According to r2SCAN, VIr2Zn (P4/mmm) has an elastic stiffness C11 of 447 GPa, an elastic stiffness C12 of 113 GPa, an elastic stiffness C13 of 209 GPa, an elastic stiffness C33 of 285 GPa, an elastic stiffness C44 of 136 GPa and an elastic stiffness C66 of 96.8 GPa.
At the r2SCAN level, Cd$_{2}$OS (Cm) shows an elastic stiffness C44 of 18.9 GPa, an elastic stiffness C55 of 17.8 GPa, an elastic stiffness C66 of 13.4 GPa, an elastic stiffness C15 of 0.1 GPa, an elastic stiffness C25 of 5.4 GPa and an elastic stiffness C35 of -14.3 GPa.
According to r2SCAN, Ta$_{4}$VSi$_{3}$ (I4/mcm) has an elastic stiffness C11 of 417 GPa, an elastic stiffness C12 of 155 GPa, an elastic stiffness C13 of 120 GPa, an elastic stiffness C33 of 401 GPa, an elastic stiffness C44 of 102 GPa and an elastic stiffness C66 of 156 GPa.
At the r²SCAN+U level, ZnNiF$_{4}$ (P-1) shows an elastic stiffness C44 of 31.0 GPa, an elastic stiffness C55 of 38.6 GPa, an elastic stiffness C66 of 35.5 GPa, an elastic stiffness C14 of -0.7 GPa, an elastic stiffness C15 of 8.1 GPa and an elastic stiffness C16 of -10.8 GPa.
At the r2SCAN level, Zr12AlSn3 (P4/mmm) shows an elastic stiffness C11 of 128 GPa, an elastic stiffness C12 of 92.1 GPa, an elastic stiffness C13 of 91.9 GPa, an elastic stiffness C33 of 131 GPa, an elastic stiffness C44 of 75.8 GPa and an elastic stiffness C66 of 78.8 GPa.
At the r2SCAN level, strontium pyroniobate (Sr$_{2}$Nb$_{2}$O$_{7}$) (Cmc2$_{1}$) shows an elastic stiffness C44 of 37.2 GPa, an elastic stiffness C55 of 99.0 GPa and an elastic stiffness C66 of 63.1 GPa.
At the r2SCAN level, ScTiCoRu (F-43m) shows an elastic stiffness C11 of 279 GPa, an elastic stiffness C12 of 98.1 GPa and an elastic stiffness C44 of 68.2 GPa.
According to r2SCAN, Er$_{2}$Ni$_{2}$In (Cmmm) has an elastic stiffness C11 of 120 GPa, an elastic stiffness C12 of 73.9 GPa, an elastic stiffness C13 of 77.6 GPa, an elastic stiffness C22 of 148 GPa, an elastic stiffness C23 of 54.6 GPa and an elastic stiffness C33 of 120 GPa.